crystal & symmetry & theory & E_f [eV per atom] \\
\hline
Ba2CuS3 & Immm, No. 71 & r2SCAN & -1.7 \\